Calculated properties

TM run on CsRbLa2O4 [P-6m2, hexagonal], +1.5% biaxial strain in the (0001) plane finished: strain energy E_s = 4.804 meV atom⁻¹, average in-plane stress (tensile positive) = 2.691 GPa
PET-OMat-S (machine-learned potential) run on Pd5Sn [C2/m], +3% biaxial strain in the (010) plane, other dimensions held finished: strain energy E_s = 26.26 meV atom⁻¹, average in-plane stress (tensile positive) = 8.038 GPa
r2SCAN+D3(BJ) run on As2SSe2 [R-3m, rhombohedral], -3% biaxial strain in the (0001) plane finished: strain energy E_s = 19.08 meV atom⁻¹, average in-plane stress (tensile positive) = -4.827 GPa
PET-OMat-S (machine-learned potential) run on Sc2TeS [R3m, rhombohedral], +2% biaxial strain in the (11-20) plane finished: strain energy E_s = 8.695 meV atom⁻¹, average in-plane stress (tensile positive) = 3.116 GPa
PET-OMat-S (machine-learned potential) run on Ti2InC [P63/mmc], +1.2% biaxial strain in the (10-10) plane finished: strain energy E_s = 3.476 meV atom⁻¹, average in-plane stress (tensile positive) = 3.034 GPa
DFT-PBEsol run on Al3PSb2 [I-4m2], -1.5% biaxial strain in the (001) plane finished: strain energy E_s = 3.515 meV atom⁻¹, average in-plane stress (tensile positive) = -1.464 GPa
DFT-r2SCAN run on ZnAs [Pbca], -2.4% uniaxial strain along [010] finished: strain energy E_s = 4.384 meV atom⁻¹, uniaxial tensile stress (negative in compression) = -3.016 GPa
r2SCAN+D3(BJ) run on Rb2ZrCl6 (rubidium hexachlorozirconate) [R-3, rhombohedral], +3.6% biaxial strain in the (11-20) plane, other dimensions held (remark: doubtful: a control may not isolate what it is meant to, or may not be quite as described) finished: strain energy E_s = 7.891 meV atom⁻¹, average in-plane stress (tensile positive) = 1.082 GPa
DFT (LDA) run on AlBiO3 [C2/m, monoclinic], -1% biaxial strain in the (001) plane finished: strain energy E_s = 1.201 meV atom⁻¹, average in-plane stress (tensile positive) = -1.600 GPa
PET-OMAD-S (machine-learned potential) run on MnP-type nickel monosilicide [Pnma, orthorhombic], -2% uniaxial strain along [001] finished: strain energy E_s = 1.386 meV atom⁻¹, uniaxial tensile stress (negative in compression) = -1.890 GPa
PET-OMat-S (machine-learned potential) run on AlInWO6 [P312], +2% biaxial strain in the (10-10) plane, other dimensions held finished: strain energy E_s = 12.58 meV atom⁻¹, average in-plane stress (tensile positive) = 8.788 GPa
DFT-PBEsol run on cassiterite (tin dioxide), -2% uniaxial strain along [001] finished: strain energy E_s = 4.884 meV atom⁻¹, uniaxial tensile stress (negative in compression) = -6.331 GPa
DFT-r2SCAN run on KAlSiO4 [I-4, tetragonal], +1.2% biaxial strain in the (110) plane finished: strain energy E_s = 1.508 meV atom⁻¹, average in-plane stress (tensile positive) = 1.307 GPa
PET-MAD-S 1.6 (machine-learned potential) run on scheelite-type strontium molybdate [I41/a, tetragonal], +4.5% biaxial strain in the (100) plane, other dimensions held finished: strain energy E_s = 26.57 meV atom⁻¹, average in-plane stress (tensile positive) = 5.799 GPa
DFT (LDA) run on NbRhGe [F-43m, cubic], +1.5% uniaxial strain along [110] finished: strain energy E_s = 2.510 meV atom⁻¹, uniaxial tensile stress (negative in compression) = 3.268 GPa
DFT-r2SCAN run on palmierite-type strontium orthovanadate, +1.5% biaxial strain in the (10-10) plane finished: strain energy E_s = 3.359 meV atom⁻¹, average in-plane stress (tensile positive) = 2.459 GPa